First-principles data

compound; case; theory; remark; result
Al–I bond cleavage in adsorbed AlI on Mo(321), leaving Al* and I*; -; optB88-vdW//rev-vdW-DF2; the same calculation in rev-vdW-DF2 missed its lab check; "forward barrier Ea,fwd, referenced to the adsorbed reactant 0.05 eV; TS energy vs. gas-phase reactant -3.89 eV"
H-transfer step from adsorbed RuO(C₂H₅)F₃ to the Ru(0001) surface, RuO(C₂H₅)F₃* → RuO(C₂H₄)F₃* + H*; -; optB88-vdW//rev-vdW-DF2; the same calculation in rev-vdW-DF2 missed its lab check; forward barrier Ea,fwd, referenced to the adsorbed reactant 0.87 eV
reaction Ti(CH3CH(CH3)O)2(NH2)* → Ti(CH3CH(CH3)OH)(CH3CH(CH3)O)(NH)* on N/Ti-terminated TiN(100); -; rev-vdW-DF2; this method missed its lab check; forward barrier Ea,fwd, referenced to the adsorbed reactant 1.78 eV
reaction Mo((CH3)3CN)2(N(CH3)2)(NH2)* → Mo((CH3)3CN)2(N(CH3)2)(NH)* + H* on Mo/N-terminated β-Mo2N(001); -; r2SCAN+rVV10//rev-vdW-DF2; "the same calculation in rev-vdW-DF2 missed its lab check; the program warned about an electronic state"; forward barrier Ea,fwd, referenced to the adsorbed reactant 1.51 eV
dissociation of SiBr₂Cl₂* into SiBrCl₂* and Br* on Si-terminated hexagonal MoSi₂(101̄1); -; rev-vdW-DF2; "this method missed its lab check; the surface itself rearranges"; "forward barrier Ea,fwd, referenced to the adsorbed reactant 0.60 eV; TS energy vs. gas-phase reactant 0.10 eV"
NH₃* → NH₂* + H* on acac-precovered Ir(111) (1.9 acac/nm²); 1.61 nm² cell, acac: acetylacetonate; RPBE//rev-vdW-DF2; -; "forward barrier Ea,fwd, referenced to the adsorbed reactant 1.35 eV; reverse reaction barrier with respect to separately adsorbed products 0.95 eV"
loss of one I atom from adsorbed SiClI₂ to the surface, forming SiClI* and I*, on Si-terminated TiSi₂ (C54) (111); -; r2SCAN+rVV10//rev-vdW-DF2; the same calculation in rev-vdW-DF2 missed its lab check; forward barrier Ea,fwd, referenced to the adsorbed reactant 0.10 eV
surface reaction W(CH₃)₂(CH)_ads → W(CH₃)₂_ads + CH_ads over W(110); -; optB88-vdW//rev-vdW-DF2; "the same calculation in rev-vdW-DF2 missed its lab check; the saddle has no imaginary mode on a rigid slab; the barrier may be too low, as DFT didn't follow the whole path"; forward barrier Ea,fwd, referenced to the adsorbed reactant 0.41 eV
Cl-transfer step from adsorbed AlHCl to the Ni(111) surface, AlHCl* → AlH* + Cl*; -; RPBE//rev-vdW-DF2; -; forward barrier Ea,fwd, referenced to the adsorbed reactant 0.16 eV
CN* ⟶ C* + N* on TaSi₂(101̄2) with Si termination; -; optB88-vdW//rev-vdW-DF2; "the same calculation in rev-vdW-DF2 missed its lab check; the surface itself rearranges"; forward barrier Ea,fwd, referenced to the adsorbed reactant 0.89 eV
reaction Al(dmap)Cl2* → Al(dmap)Cl* + Cl* on Al-terminated θ-CuAl2(001); dmap: 1-dimethylamino-2-propoxide; optB88-vdW//rev-vdW-DF2; the same calculation in rev-vdW-DF2 missed its lab check; "forward barrier Ea,fwd, referenced to the adsorbed reactant 0.36 eV; TS energy vs. gas-phase reactant -1.61 eV"
the reaction CH2C(C)CH2* → CH2CC* + CH2* on N-terminated ε-TaN(10-11); -; RPBE//rev-vdW-DF2; -; forward barrier Ea,fwd, referenced to the adsorbed reactant 1.43 eV
bond scission in adsorbed SiH₂F₂ yielding SiHF₂* + H* on the Ni/Si termination of NiSi(010) (Miller indices for b < a < c); -; optB88-vdW//rev-vdW-DF2; the same calculation in rev-vdW-DF2 missed its lab check; "forward barrier Ea,fwd, referenced to the adsorbed reactant 0.16 eV; TS energy vs. gas-phase reactant -0.56 eV"
decomposition of chemisorbed or physisorbed Rh(C₂H₅)Cl₂ to surface-bound Rh(C₂H₄)Cl₂ and H on Al/Rh-terminated RhAl(110); -; optB88-vdW//rev-vdW-DF2; the same calculation in rev-vdW-DF2 missed its lab check; forward barrier Ea,fwd, referenced to the adsorbed reactant 0.95 eV
the reaction cyclo[CH2CH2CH2CH2CH]* → cyclo[CH2CH2CH2CHCH]* + H* on Rh(211); -; optB88-vdW//rev-vdW-DF2; the same calculation in rev-vdW-DF2 missed its lab check; forward barrier Ea,fwd, referenced to the adsorbed reactant 0.07 eV
surface reaction AlF₃* → AlF₂* + F* on the Al-terminated γ-TiAl(110) surface; -; optB88-vdW//rev-vdW-DF2; the same calculation in rev-vdW-DF2 missed its lab check; "forward barrier Ea,fwd, referenced to the adsorbed reactant 0.72 eV; TS energy vs. gas-phase reactant -1.49 eV"